[HSE06] α-quartz GeO2 (P3121), Y on Ge's site next to Y on Ge's site, charge -1, spin 1/2, about C1 symmetry, nucleus: Y with 6 O at 2.10 to 2.91 Å, part of the defect, 6.58 Å from the atom with the most spin (remark: this charge is never the stable one; the isotropic part lacks core polarization): isotropic ⁸⁹Y hyperfine coupling a = 0.03 MHz, axial ⁸⁹Y hyperfine coupling b (A∥ = a + 2b) = -0.01 MHz
[HSE06] cubic Y2O3 (Ia-3), Ca on Y's site next to Ca on Y's site, charge -1, spin 1/2, on the Y site with 6 O at a mean 2.28 Å and the Y site with 6 O at a mean 2.28 Å, about C1 symmetry, nucleus: Y with 6 O at 2.25 to 2.29 Å, 2.29 Å from the atom with the most spin (remark: this charge is never the stable one; the isotropic part lacks core polarization): isotropic ⁸⁹Y hyperfine coupling a = 7.69 MHz, axial ⁸⁹Y hyperfine coupling b (A∥ = a + 2b) = -0.17 MHz
[PBEsol on HSE06 geometries] AlN, Y substituting for Al neighboring a N self-interstitial, charge +2, spin 1/2, about C1 symmetry, nucleus: Y with 6 N at 2.11 to 3.10 Å, part of the defect, 2.35 Å from the atom with the most spin (remark: the isotropic part lacks core polarization): isotropic ⁸⁹Y hyperfine coupling a = 3.01 MHz, axial ⁸⁹Y hyperfine coupling b (A∥ = a + 2b) = -0.77 MHz
[r2SCAN on HSE06 geometries] alpha-Al₂O₃, Cl substituting for O neighboring Y substituting for Al, charge 0, spin 1/2, about C1 symmetry, nucleus: Y with 8 O at 2.09 to 3.07 Å and 1 Cl at 2.44 Å, part of the defect and with the most spin (remark: hardly checked against measurements for such a metal; this charge is never the stable one; the orbital term is left out, and may be large; the isotropic part lacks core polarization): isotropic ⁸⁹Y hyperfine coupling a = -1.57 MHz, axial ⁸⁹Y hyperfine coupling b (A∥ = a + 2b) = 3.88 MHz
[DD-PBE0 on HSE06 geometries] monoclinic HfO₂ (P2₁/c, No. 14), Y substituting for Hf neighboring H at an interstitial site, charge +1, spin 1/2, about C1 symmetry, nucleus: Y with 7 O at 2.16 to 2.39 Å, part of the defect, 2.39 Å from the atom with the most spin (remark: the isotropic part lacks core polarization): isotropic ⁸⁹Y hyperfine coupling a = 2.53 MHz, axial ⁸⁹Y hyperfine coupling b (A∥ = a + 2b) = -0.09 MHz